First-principles data

## vacuum-separated HfO2 (110) slab containing 8 cation planes and constructed from the tetragonal structure (space group P42/nmc), indexed with a = 3.6 Å, b = 3.6 Å, c = 5.2 Å, coverage of 2 H2O per 26 Å² on each surface
one-shot HSE06 on r²SCAN+rVV10 orbitals and geometries results
remark: not checked against measurements; it may have no barrier to the lower form; only metastable
energy relative to the bulk monoclinic (P21/c) phase and free H2O at 0 K: 127.6 meV per cation